Calculated properties

PET-OMAD-S (machine-learned potential) predicts that rhombohedral AlIn5YN7 (R3m) has a V/N of 12.2 Å³/atom. DFT (r2SCAN) predicts that LaB6 (Pm-3m) has a D_calc of 4.726 g cm⁻³, a nearest-neighbor distance averaged over all atoms of 1.859 angstrom, a lattice parameter a of 4.152 angstrom and an average La-site bond length (24 nearest neighbors) of 3.051 angstrom. In experiments on LaB6 (Pm-3m), the density is 4.715 g/cm³ (calculated from lattice constant, X-ray density) and a = 4.157 Å (CaB6 type, single crystal, 298 K, Al-flux grown, X-ray diffraction). Hartree-Fock predicts that rhombohedral WMn3O6 (R-3) (remark: not the ground state) has a net spin moment of 1.50 μ_B/atom. PET-MAD-S 1.6 (machine-learned potential) predicts that Au4SnGeSb2 (Imma) (Imma order with 62% unlike pairs) (remark: doubtful: it relaxed to a cell whose proportions differ from the given one's by over 8%) has a highest phonon frequency at q = 0 for the cell used in the calculation of 141.6 1/cm and an energy per atom referenced to the P2/m atomic arrangement of -1.199 meV per atom. HSE12 predicts that Co8BC3 (C2/m) (spins ferromagnetic) (remark: doubtful) has a net spin moment of 0.76 μ_B/atom. vdW-DF-cx predicts that monoclinic PtWS3Se (Pm) (remark: doubtful: it includes the strain energy of another functional's geometry) has a formation energy per atom of -0.53 eV atom⁻¹. DFT (r2SCAN) gives PbGa2 (I4/mmm) an electronic DOS in a window of about ±0.2 eV centered on the Fermi energy of 0.453 states/eV per atom, an arithmetic mean of the Voigt and Reuss shear moduli of 4.46 GPa, a VRH Young's modulus of 12.97 GPa, an elastic stiffness coefficient c11 of 51.41 GPa, an elastic stiffness coefficient c12 of 46.19 GPa and an elastic stiffness coefficient c13 of 44.55 GPa. MS-B86bl predicts that Sc3PtCu2Al3 (P-62m) has a V/N of 17.2 Å³/atom.